LAK on r²SCAN geometries gives an O atom (bonded to 1 In and 3 Zn; 2.84 Å from the defect) at an O vacancy holding one H (charge +1; as H on metal; the missing O was bonded to 1 In and 3 Zn; nearest metals Zn at 1.9 Å, Zn at 2.0 Å, In at 2.3 Å, Zn at 2.4 Å and Zn at 3.1 Å) in amorphous ternary oxide containing indium and zinc in a mole ratio of 1 to 3 (remark: such values missed their lab check; a learned potential made the glass) a quadrupole coupling C_Q of ¹⁷O of -2.23 MHz. LAK on r²SCAN geometries gives an O atom (neighbours Ga at 1.85 Å (which has 4 O), Ga at 1.87 Å (4 O), Zn at 2.14 Å (3 O), Zn at 2.31 Å (4 O); 2.53 Å from the defect) at an O vacancy (charge 0; the missing O was bonded to 1 Ga and 3 Zn; nearest metals Zn at 1.4 Å, Ga at 1.6 Å, Zn at 2.0 Å, Zn at 2.0 Å and Ga at 3.1 Å) in amorphous In-Ga-Zn oxide (In:Ga:Zn = 1:3:2) (remark: such values missed their lab check; a learned potential made the glass) a quadrupole coupling C_Q of ¹⁷O of 3.70 MHz and a field-gradient asymmetry η of 0.65.